{"compound": "Cu1 Pd5 Se8", "space_group": "I-4m2", "system": "neutral vacant Pd site (4-fold site), supercell size: 28 atoms, reference: pure elements", "method": "PET-MAD-S 1.6 (machine-learned potential)", "formation energy E_f [eV]": 0.7}
{"compound": "C1 Ta2 Zr1", "space_group": "Cmmm", "system": "(100) slab, t_film = 7.2 Å", "method": "DFT (r2SCAN)", "D(E) averaged from about 0.2 eV below to about 0.2 eV above EF [states/eV per atom]": 0.865}
{"compound": "ordered Mg0.25Hg0.25Zn0.5Te", "space_group": "I-4", "system": "Ga-for-Zn substitution (site 1 of 2), sublattice concentration 1/8", "method": "SOGGA11", "remark": "doubtful", "ΔE_sub [eV]": 1.1}
{"compound": "Ag3BrI2", "space_group": "Imm2", "system": "(100) surface, 11.3 Å film", "method": "r²SCAN+D4", "ionisation energy [eV]": 6.1}
{"compound": "Pb1 Sn1 Te2", "space_group": "R-3m", "system": "(11-20) slab, t_film = 4.5 Å", "method": "DFT (LDA)", "remark": "doubtful: it includes the strain energy of another functional's geometry", "surface energy [J/m2]": 0.3}
{"compound": "Cu1 Gd1 O1 Se1", "space_group": "P4/nmm", "system": "(100) slab, t_film = 5.8 Å", "method": "hybrid DFT (HSE06)", "magnetic moment per atom [μB/atom]": 1.8}
{"compound": "ordered Sn0.25Ge0.75Te", "space_group": "Amm2", "method": "r²SCAN+rVV10", "remark": "doubtful: the cell and its end members may not have kept one structure", "formation energy referenced to the I4/mmm phases of GeTe and SnTe [meV/atom]": 10.22}
{"compound": "N4 Nb1 Ti1 Zr2", "space_group": "P-6m2", "method": "N12", "D(E) averaged from about 0.4 eV below to about 0.4 eV above EF [states/eV per atom]": 0.392}
{"compound": "Hf3GaN", "space_group": "Cmcm", "system": "(110) surface, 12.7 Å film", "method": "HISS", "computed band-gap energy [eV]": 0.0}
{"compound": "Au1 In3 La3 Pt2", "space_group": "P-62m", "method": "HSE12s", "cell volume per atom [A^3/atom]": 24}
{"compound": "As1 B3 N2", "space_group": "P3m1", "system": "neutral B-on-As antisite defect (site 2 of 2), calculated in a cell of 48 atoms", "method": "r²SCAN+rVV10", "D(E) averaged from about 0.4 eV below to about 0.4 eV above EF [states/eV per atom]": 0.046}
{"compound": "Co2 Ni1", "space_group": "I4_1/amd", "system": "(001) slab, t_film = 10.3 Å", "method": "DFT (PBEsol)", "remark": "doubtful", "spin polarization around the Fermi energy [%]": -80.33}
{"compound": "Ga5 In1 Mg6", "space_group": "C2/m", "system": "neutral Ga interstitial, calculated in a cell of 24 atoms", "method": "DFT (PBEsol)", "D(E) averaged from about 0.4 eV below to about 0.4 eV above EF [states/eV per atom]": 0.360}
{"compound": "Al2NP", "space_group": "Cm", "system": "(010) surface, 5.2 Å film", "method": "DFT (LDA)", "computed band-gap energy [eV]": 0.9}
{"compound": "Ag1 Ca2 N1 Rh1", "space_group": "P4/mmm", "method": "DFT (r2SCAN)", "lattice parameter a [angstrom]": 5.024, "unit cell dimension c [angstrom]": 3.791, "density ρ [g/cc]": 5.292, "mean nearest-neighbour (NN) spacing [angstrom]": 2.392, "mean Ca–neighbor distance (2 nearest neighbors) [angstrom]": 2.512}
{"compound": "Cu2 La1 Lu1 O5", "space_group": "Cm", "method": "hybrid DFT (HSE06)", "remark": "doubtful: it includes the strain energy of another functional's geometry", "formation energy referenced to the C2/m phases of La2Cu2O5 and Lu2Cu2O5 [meV/atom]": 11.29}
{"compound": "Pt3 Te2", "space_group": "R32", "system": "(0001) slab, t_film = 10.6 Å", "method": "SCAN+rVV10", "D(E) averaged from about 0.2 eV below to about 0.2 eV above EF [states/eV per atom]": 0.469}
{"compound": "Cu1 Ga1 Ta4", "space_group": "P4/mcc", "system": "neutral Ta-on-Cu antisite defect, supercell size: 24 atoms, reference: pure elements", "method": "hybrid DFT (HSE06)", "remark": "doubtful: it includes the strain energy of another functional's geometry", "formation energy E_f [eV]": 1.5}
{"compound": "2H-niobium(IV) selenide", "system": "Zr-for-Nb substitution, sublattice concentration 1/8", "method": "N12", "remark": "doubtful: the cells may differ in a second way, such as a distortion that only some of them made, so their differences needn't come from the stated change", "D(E) averaged from about 0.4 eV below to about 0.4 eV above EF [states/eV per atom]": 0.676}
{"compound": "Au1 Ba1 Sn1", "system": "(11-20) slab, thickness of about 12 Å, with substitution of the outermost Sn by Pb", "method": "TM", "D(E) averaged from about 0.2 eV below to about 0.2 eV above EF [states/eV per atom]": 0.599}
{"compound": "Pb4SeTe3", "space_group": "Pmmm", "system": "neutral Pb vacancy (site 1 of 3), 32-atom cell", "method": "DFT (r2SCAN)", "computed max. energy gap near EF [eV]": 0.902, "computed energy gap between occupied and unoccupied states [eV]": 0.000}
{"compound": "ordered Ga0.75Al0.25Se0.5S0.5", "space_group": "P3m1", "system": "neutral Ga-on-Al antisite defect, calculated in a cell of 32 atoms", "method": "r²SCAN+D3(BJ)", "avg. 1NN radial relaxation around the defect (+ outward, − inward) [angstrom]": 0.017, "largest displacement of a host atom [angstrom]": 0.096}
{"compound": "Fe5 Sn1", "space_group": "C2/m", "system": "(100) slab, t_film = 14.3 Å", "method": "PBEsol+DMFT", "maximum long-time d-shell magnetic moment in the paramagnetic phase [μB]": 2.543, "max. d-shell μ_inst [μB]": 2.745}
{"compound": "Se1 Si2", "system": "S-for-Se substitution in a sheet, sublattice concentration 1/16", "method": "SG4", "ΔE_sub [eV]": -0.2}